Simulation summary

At the r²SCAN+rVV10 level, lanthanum aluminum oxide glass (La₀.₈₈Al₀.₁₂O₁.₅) (remark: a learned potential made the glass; this method failed its lab check; its conductivities tend to be low) shows an Allen–Feldman thermal conductivity κAF at T = 100 K of 0.431 W/m-K, an Allen–Feldman thermal conductivity κAF at T = 150 K of 0.558 W/m-K, an Allen–Feldman thermal conductivity κAF at T = 200 K of 0.637 W/m-K, an Allen–Feldman thermal conductivity κAF at T = 250 K of 0.686 W/m-K, an Allen–Feldman thermal conductivity κAF at T = 400 K of 0.755 W/m-K and an Allen–Feldman thermal conductivity κAF at T = 500 K of 0.774 W/m-K. At the r²SCAN+rVV10 level, B–C–N glass (48 at.% B, 13 at.% C and 39 at.% N, 3.109 g/cc) (remark: a learned potential made the glass; the glass is under strong stress; this method failed its lab check; its conductivities tend to be low) shows an Allen–Feldman thermal conductivity κAF at T = 600 K of 3.28 W/m-K. At the r²SCAN+rVV10 level, SnGaSiOx glass (Sn:Ga:Si = 55:25:20) (remark: a learned potential made the glass; this method failed its lab check; its conductivities tend to be low) shows an Allen–Feldman thermal conductivity κAF at T = 100 K of 0.413 W/m-K, an Allen–Feldman thermal conductivity κAF at T = 150 K of 0.554 W/m-K, an Allen–Feldman thermal conductivity κAF at T = 200 K of 0.648 W/m-K, an Allen–Feldman thermal conductivity κAF at T = 250 K of 0.714 W/m-K, an Allen–Feldman thermal conductivity κAF at T = 400 K of 0.817 W/m-K and an Allen–Feldman thermal conductivity κAF at T = 500 K of 0.849 W/m-K. According to r²SCAN+rVV10, Hf-Al-O-N glass (cation ratio Hf:Al = 59:41, N/(N+O) = 0.49) (remark: a learned potential made the glass; this method failed its lab check; its conductivities tend to be low) has an Allen–Feldman thermal conductivity κAF at T = 600 K of 0.958 W/m-K.